First-principles data

compound, system, method, remark, ⁷¹Ga quadrupolar coupling constant C_Q [MHz]
a-InGaO (In:Ga = 1:5), "Ga atom (bonded to 5 O; 3.97 Å from the defect) at an O vacancy with one H 2.8 Å away (charge -1; as H on metal; the missing O was bonded to 3 Ga; the metals nearest to the vacant site are Ga at 1.5 Å, Ga at 1.7 Å, Ga at 2.2 Å, Ga at 3.2 Å and Ga at 3.3 Å)", HSE06 on r2SCAN geometries, "such values missed their lab check; a learned potential made the glass; metals trap two of the electrons, and in HSE06 such forms are almost never as stable as charge +1", 13.6
a-GaZnO (Ga:Zn = 2:1), "Ga atom (bonded to 4 O; 3.68 Å from the defect) at an O vacancy (charge +2; the missing O was bonded to 3 Ga; nearest metals Ga at 2.5 Å, Ga at 3.3 Å, Zn at 3.3 Å, Zn at 3.4 Å and Ga at 3.5 Å)", HSE06 on r2SCAN geometries, "such values missed their lab check; a learned potential made the glass; includes a lasting rearrangement of the glass; the sign means little, as η is near 1", 20.1